First-principles data

Q: What does r2SCAN+SOC give for the Sc<sub>3</sub>Pt<sub>2</sub>Al (100) surface (Immm) (5.3 Å thick film)?
A: The work function is 3.60 eV.

Q: What does LDA give for the La<sub>8</sub>Al<sub>2</sub>Ge (100) surface (C2/m) (8.8 Å thick film)?
A: The work function is 2.93 eV.

Task: estimate the HSE06 result for the CaY<sub>3</sub>Bi<sub>4</sub> (010) surface (P2/c) (8.8 Å thick film).
Answer: work function 4.33 eV

Task: estimate the PBEsol result for the Zr<sub>8</sub>CN<sub>2</sub> (010) surface (C2/m) (11.5 Å thick film).
Answer: work function 3.08 eV

Q: What does rev-vdW-DF2 give for the Pd<sub>4</sub>Au<sub>3</sub>Sn (100) surface (I4/mmm) (4.2 Å thick film)?
A: The work function is 5.16 eV.

Q: What does PBEsol give for a Bi dopant on a Se site in a sheet of NbWS<sub>3</sub>Se (1 out of 6) (remark: doubtful)?
A: The work function is 5.80 eV.

Q: What does r2SCAN+D3(BJ) give for the Ti<sub>6</sub>WO<sub>12</sub> (10-11) surface (R-3) (11.3 Å thick film)?
A: The work function is 4.43 eV.

Q: What does vdW-DF-cx give for the (110) surface of Sr2InSn (Fm-3m) (11.3 Å film)?
A: The work function is 3.15 eV.

Task: estimate the HSE06 result for the MgVN<sub>2</sub> (10-10) surface (R-3m) (4.2 Å thick film).
Answer: work function 4.11 eV

Task: estimate the PBEsol result for the SrAu<sub>2</sub>AgGe (100) surface (Imm2) (8.8 Å thick film).
Answer: work function 3.76 eV

Task: estimate the PBEsol result for the Sr<sub>2</sub>GaSbP (100) surface (P2<sub>1</sub>/m) (13.9 Å thick film).
Answer: work function 3.01 eV

Task: estimate the optPBE-vdW result for the Co<sub>2</sub>ZnSn<sub>4</sub> (10-11) surface (R-3m) (7.2 Å thick film).
Answer: work function 4.50 eV

Task: estimate the PBEsol result for the YCu<sub>2</sub>Zn (100) surface (Pnma) (10.2 Å thick film).
Answer: work function 4.23 eV

Task: estimate the r2SCAN+SOC result for the (101) surface of Ca2Mg3La (P4/mmm) (11.1 Å film).
Answer: work function 3.06 eV

Q: What does r2SCAN+SOC give for the TaNbGe (001) surface (Pnma) (16.9 Å thick film)?
A: The work function is 4.29 eV.

Task: estimate the r²SCAN result for the VPd<sub>2</sub>Zn (110) surface (P4/mmm) (7.7 Å thick film).
Answer: work function 4.47 eV